Computed values

formula & symmetry & case & theory & remark & result \\
\hline
hexagonal FeGe & - & Ru at the Fe position (Ru(Fe)), 1 out of 18 & GGA-PBEsol & - & electronic density of states near the Fermi level (within about 0.4 eV) 0.824 states/eV per atom; spin polarisation near the Fermi level -55.01 %; net μ_spin per cell 22.22 Bohr magnetons; maximum atom-resolved spin moment 1.592 Bohr magnetons \\
Mo5Nb3CN7 & Pm, no. 6 & - & mBEEF & - & electronic density of states near the Fermi level (within about 0.4 eV) 0.287 states/eV per atom \\
Pd8SbP2 & C2/m, no. 12 & - & v2-sregTM & - & electronic density of states near the Fermi level (within about 0.4 eV) 0.388 states/eV per atom \\
hafnium zirconium phosphide (HfZr5P6) & C2/m, no. 12 & Ti at the Zr position (Ti(Zr)) (site 3 of 3), 1 out of 15 & r2SCAN+SOC & - & electronic density of states near the Fermi level (within about 0.4 eV) 0.511 states/eV per atom \\
θ-CuAl2 & I4/mcm, no. 140 & Li at the Al position (Li(Al)), 6.25% Li substitution & r²SCAN & - & electronic density of states near the Fermi level (within about 0.4 eV) 0.321 states/eV per atom \\
211 MAX phase AlTi2C & - & Ir at the Al position (Ir(Al)), 12.5% Ir substitution & HSE & - & electronic density of states near the Fermi level (within about 0.4 eV) 0.376 states/eV per atom \\
intermetallic Mg5InY8Ga2 & I4mm, no. 107 & far configuration & r2SCAN+rVV10 & - & electronic density of states near the Fermi level (within about 0.4 eV) 0.730 states/eV per atom \\
barium yttrium copper oxide (Ba2YCu4O8) & Cmmm, no. 65 & - & rev-vdW-DF2 & - & electronic density of states near the Fermi level (within about 0.4 eV) 0.249 states/eV per atom \\
intermetallic YPt5Pd2 & Pbam, no. 55 & Au at the Pd position (Au(Pd)), 1 out of 8 & r²SCAN & - & electronic density of states near the Fermi level (within about 0.4 eV) 0.944 states/eV per atom \\
intermetallic NbVNi6 & P-6m2, no. 187 & - & HSEsol & - & electronic density of states near the Fermi level (within about 0.4 eV) 0.361 states/eV per atom; Hill-averaged shear modulus GH 111.9 GPa; modulus of elasticity (Hill average) 292.5 GPa; max. Γ phonon freq. (computed cell) 310.1 cm⁻¹; mixing energy relative to VNi3 and NbNi3 in the P63/mmc structure 9.393 meV atom⁻¹; Poisson's ratio (Voigt–Reuss–Hill average) 0.307 \\
rhombohedral Sb & R-3m & - & r2SCAN+SOC & doubtful: the k-mesh, or the interpolation on it, may be too coarse & electronic density of states near the Fermi level (within about 0.4 eV) 0.127 states/eV per atom \\
intermetallic CaMg5Ga2 & Immm, no. 71 & Ge at the Ga position (Ge(Ga)), 1 out of 6 & MS-B86bl & - & electronic density of states near the Fermi level (within about 0.4 eV) 0.366 states/eV per atom \\
vanadium tungsten chromium boride (VW3Cr2B4) & C2, no. 5 & neutral W vacancy (Vac(W)) (site 1 of 2), 30-atom host supercell & HSE12s & - & electronic density of states near the Fermi level (within about 0.4 eV) 0.277 states/eV per atom \\
AgCuAl4 & P3m1 & neutral Al-on-Cu antisite, 24-atom cell & r²SCAN & - & electronic density of states near the Fermi level (within about 0.4 eV) 0.282 states/eV per atom \\
scandium hafnium nitride (ScHf5N5) & P-1, no. 2 & P at the N position (P(N)) (site 2 of 3), 1 out of 15 & r²SCAN & - & electronic density of states near the Fermi level (within about 0.4 eV) 0.316 states/eV per atom \\
intermetallic ScFe6Ga6 & C2/m, no. 12 & Si at the Ga position (Si(Ga)) (site 2 of 3), 1 out of 12 & r2SCAN+rVV10 & - & electronic density of states near the Fermi level (within about 0.4 eV) 0.465 states/eV per atom; spin polarisation near the Fermi level 0.70 %; net μ_spin per cell 26.55 Bohr magnetons; maximum atom-resolved spin moment 2.474 Bohr magnetons \\
intermetallic Ni3Cd4 & I4/mmm, no. 139 & - & r²SCAN & - & electronic density of states near the Fermi level (within about 0.4 eV) 0.493 states/eV per atom \\
tantalum selenide (TaSe3) & P2_1/m, no. 11 & - & optB88-vdW & - & electronic density of states near the Fermi level (within about 0.4 eV) 0.194 states/eV per atom \\
NbTa5W3 & Imm2 & - & SCAN+rVV10 & - & electronic density of states near the Fermi level (within about 0.4 eV) 0.940 states/eV per atom \\
intermetallic CaCu2Ga3 & P6/mmm, no. 191 & Au at the Cu position (Au(Cu)), 1 out of 12 & r²SCAN & - & electronic density of states near the Fermi level (within about 0.4 eV) 0.241 states/eV per atom \\
lanthanum platinum silicide (La3Pt2Si4) & C2/m, no. 12 & neutral Si self-interstitial (Si(i)), 27-atom host supercell & GGA-PBEsol & - & electronic density of states near the Fermi level (within about 0.4 eV) 0.548 states/eV per atom \\
AlTa4C3 MAX phase & - & Cu at the Al position (Cu(Al)), 25% Cu substitution & GGA-PBEsol & - & electronic density of states near the Fermi level (within about 0.4 eV) 0.323 states/eV per atom \\
B2 AlNi & Pm-3m, no. 221 & Hf at the Ni position (Hf(Ni)), 1 out of 16 & HSE & - & electronic density of states near the Fermi level (within about 0.4 eV) 0.379 states/eV per atom \\
intermetallic RuRh2 & P-3m1, no. 164 & neutral N at an interstitial site (N(i)), 27-atom host supercell & GGA-PBEsol & - & electronic density of states near the Fermi level (within about 0.4 eV) 1.047 states/eV per atom \\
scandium hafnium nitride (ScHf4N5) & R-3m, no. 166 & - & MS1 & - & electronic density of states near the Fermi level (within about 0.4 eV) 0.256 states/eV per atom \\
W2Nb2S5Se3 & P1, no. 1 & Sb at the Se position (Sb(Se)) (site 3 of 3), 1 out of 6 & GFN1-xTB (tight binding) & - & electronic density of states near the Fermi level (within about 0.4 eV) 0.657 states/eV per atom \\
tantalum silicide (Ta2Si) & I4/mcm, no. 140 & Bi at the Si position (Bi(Si)), 1 out of 8 & r2SCAN-L & - & electronic density of states near the Fermi level (within about 0.4 eV) 0.613 states/eV per atom \\
Sc6Sb2As3Te & C2/m, no. 12 & neutral Te antisite on the As site (Te(As)) (site 1 of 2), 36-atom host supercell & HSE12s & - & electronic density of states near the Fermi level (within about 0.4 eV) 0.247 states/eV per atom \\
intermetallic Pt3AuZn2 & P4/mmm, no. 123 & - & r2SCAN+rVV10 & - & electronic density of states near the Fermi level (within about 0.4 eV) 0.312 states/eV per atom \\
intermetallic Ga2Al & P4/mmm, no. 123 & neutral Ga antisite on the Al site (Ga(Al)), 54-atom host supercell & r²SCAN & - & electronic density of states near the Fermi level (within about 0.4 eV) 0.364 states/eV per atom \\
In2PSb & P-3m1, no. 164 & - & v2-sregTM & - & electronic density of states near the Fermi level (within about 0.4 eV) 0.423 states/eV per atom \\
TiNb3C2N2 & R3m & neutral Ti vacancy, 32-atom cell & r2SCAN+SOC & - & electronic density of states near the Fermi level (within about 0.4 eV) 0.316 states/eV per atom \\